DFT results

| Compound | System | Theory | d_min(C–Ir), adsorbate C to surface Ir [Å] | d_min(O–Ir), adsorbate O to surface Ir [Å] | d_max(C-C) within the adsorbate [Å] | max. Ir-O bond length (adsorbate) [Å] | max. C-O bond length (adsorbate) [Å] |
|---|---|---|---|---|---|---|---|
| Ir(acac)3 adsorbed on Ir(111) precovered with 3.7 CO per nm² | 1.61 nm² cell, acac: acetylacetonate | rev-vdW-DF2 | 2.15 | 2.11 | 1.52 | 2.08 | 1.44 |